DFT results

Compound; System; Theory; Remark; Result
vacuum-separated Hf0.5Zr0.5O2 (001) slab containing 2 cation layers and constructed from the monoclinic structure (space group P21/c); alternating Hf and Zr planes, 2 O per surface per 27 Å² cell replaced by 2 F each; r2SCAN+rVV10; "not checked against measurements; the bare film is only metastable"; "ΔE_rxn per O exchanged for 2 F (clean-slab reference, HF consumed, H2O formed, negative if favored) -2.590 eV; change in ionization potential relative to the bare film (from the bulk VBM, averaged over both surfaces) 2.30 eV"
unsupported 8-cation-layer (101) slab cleaved from ferroelectric o-HfO2 (Pca21); spontaneous polarization along c, positive termination gains 1 F⁻ and negative termination has 1 O swapped for F, both per 36 Å²; LDA on r2SCAN+rVV10 geometries; "not checked against measurements; the bare film is only metastable"; E(modified film + released H2O) − E(bare film + consumed HF), per pair of charges added to the faces -4.243 eV
a free-standing (110) film of 6 cation layers cut from tetragonal (P42/nmc) ZrO2; indexed on a 3.6 × 3.6 × 5.2 Å cell, with 1 × (3 O replaced by 2 N) on each face per 26 Å² cell; one-shot HSE06 on r2SCAN+rVV10 orbitals and geometries; "not checked against measurements; the bare film is only metastable; it may have no barrier to the lower form; only metastable"; "reaction energy per 3 O replaced by 2 N in the bare film, consuming NH3 and releasing H2O (negative if favorable) 4.382 eV; change in ionization potential relative to the bare film (from the bulk VBM, averaged over both surfaces) 0.18 eV"